DFT results

Co2Ge3Sn (space group Aem2)
functional: r2SCAN
density of states within about 0.4 eV of the Fermi level: 0.471 states/eV per atom

Pt5Ag3 (space group Cmmm)
functional: LAK
density of states within about 0.4 eV of the Fermi level: 0.732 states/eV per atom

ZrNbCN (space group P3m1), Ta_Zr (site 3 of 3), 1 in 12
functional: HISS
density of states within about 0.4 eV of the Fermi level: 0.199 states/eV per atom

HfNi15Mn16 (space group Fm-3m)
functional: PBEsol
density of states within about 0.4 eV of the Fermi level: 0.819 states/eV per atom
spin polarisation near the Fermi level: -38.29 %
largest spin moment on one atom: 3.389 μB

Y3Ag3Si2Ge (space group P31m), Sb_Si, 1 in 6
functional: rSCAN
density of states within about 0.4 eV of the Fermi level: 0.199 states/eV per atom

Co2PdNiTe6 (space group R3), v_Te^0 (site 2 of 2), 30-atom cell
functional: HSE06
density of states within about 0.4 eV of the Fermi level: 0.442 states/eV per atom

RhPd8 (space group I4/mmm)
functional: r2SCAN+SOC
density of states within about 0.4 eV of the Fermi level: 1.702 states/eV per atom

SnPt2STe4Se (space group Cm)
functional: optB88-vdW
density of states within about 0.4 eV of the Fermi level: 0.254 states/eV per atom

CaPd2GeSi (space group P4/nmm)
functional: r2SCAN+SOC
density of states within about 0.4 eV of the Fermi level: 0.446 states/eV per atom

Ta2Co (space group I4/mcm), Li_Co, 1 in 8
functional: r2SCAN
density of states within about 0.4 eV of the Fermi level: 0.900 states/eV per atom

Sr2Pd3AgBi4 (space group P-4m2), Pd_Bi^0 (site 3 of 3), 30-atom cell
functional: PBEsol
density of states within about 0.4 eV of the Fermi level: 0.503 states/eV per atom

Nb2Mn3Rh (space group P63/mmc)
functional: LDA
density of states within about 0.4 eV of the Fermi level: 1.110 states/eV per atom

cubic Laves phase YbFe2
functional: r2SCAN
remark: doubtful
density of states within about 0.4 eV of the Fermi level: 2.383 states/eV per atom

Fe3Co4Pt (space group I4/mmm), Co_Fe^0 (14-fold site), 32-atom cell
functional: r2SCAN
density of states within about 0.4 eV of the Fermi level: 0.589 states/eV per atom
spin polarisation near the Fermi level: -58.76 %
net spin moment of the cell: 64.55 μB
largest spin moment on one atom: 3.175 μB

Mg4Sc3Ag (space group P4/mmm)
functional: PBEsol
density of states within about 0.4 eV of the Fermi level: 0.861 states/eV per atom

SrAgCuGe2 (space group I-4m2)
functional: PBEsol
density of states within about 0.4 eV of the Fermi level: 0.325 states/eV per atom